We ran DFT (r2SCAN) on InPt2Gd in No. 194 and found that its density of states within about 0.2 eV of the Fermi level is 0.479 states/eV per atom, its spin polarisation near the Fermi level is 7.86 % and its largest spin moment on one atom is 6.839 μB. When the (010) face of In2Zn4Zr3 in No. 12 (slab thickness = 8.8 Å) is calculated with SG4, the density of states within about 0.2 eV of the Fermi level is 0.797 states/eV per atom. We ran hybrid DFT (HSE06) on the (11-20) face of CoW in No. 166 (slab thickness = 6.7 Å) and found that its density of states within about 0.2 eV of the Fermi level is 0.547 states/eV per atom, its spin polarisation near the Fermi level is 4.31 % and its largest spin moment on one atom is 2.119 μB. When the (010) face of TiSi in No. 63 (slab thickness = 9.3 Å) is calculated with HSE12s, the density of states within about 0.2 eV of the Fermi level is 0.549 states/eV per atom. We ran WC on RuN2 in No. 58 and found that its density of states within about 0.2 eV of the Fermi level is 0.400 states/eV per atom. We ran DFT-PBEsol on the (101) face of Al5Ni4Ta in No. 123 (slab thickness = 11.2 Å) and found that its density of states within about 0.2 eV of the Fermi level is 0.485 states/eV per atom. We ran BLYP on the (101) surface of IrPtSn4 in P4/mmm (11.1 Å film) and found that its density of states within about 0.2 eV of the Fermi level is 0.305 states/eV per atom. We ran v2-sregTM on the (10-11) face of Ca4S3 in No. 166 (slab thickness = 10.2 Å) and found that its density of states within about 0.2 eV of the Fermi level is 0.344 states/eV per atom. We ran DFT-PBEsol on the (010) face of PtHfSi in No. 11 (slab thickness = 5.8 Å) and found that its density of states within about 0.2 eV of the Fermi level is 0.591 states/eV per atom. We ran HSE12s on the (100) surface of FePt4 in I4/m (12.2 Å film) and found that its density of states within about 0.2 eV of the Fermi level is 0.516 states/eV per atom, its spin polarisation near the Fermi level is -43.21 % and its largest spin moment on one atom is 3.960 μB. We ran WC on the (110) face of SnTaTi2 in No. 123 (slab thickness = 7.2 Å) and found that its density of states within about 0.2 eV of the Fermi level is 1.054 states/eV per atom. When the (010) surface of TaNbNi2Al4 in Cm (3.8 Å film) is calculated with DFT-PBEsol, the density of states within about 0.2 eV of the Fermi level is 0.802 states/eV per atom.